Q: What does LDA give for an isolated sheet of In3Se2S (remark: doubtful)?
A: The ionisation energy is 6.19 eV.